First-principles data

| formula | symmetry | case | functional | remark | result |
|---|---|---|---|---|---|
| VTiO4 | No. 119 | - | RPBE | doubtful: differences from other cells or methods may come from unequal k-meshes, smearings or other settings | electron spin polarization in an energy window around EF 97.17 % |
| Re2La3O10 | No. 12 | -2.25% biaxial strain in the (001) plane | PBE | - | electron spin polarization in an energy window around EF 7.88 %; max. atomic spin moment ms 0.198 Bohr magnetons; E_strain 8.267 meV atom⁻¹; direction-averaged in-plane stress σip (positive for tension) -4.205 GPa |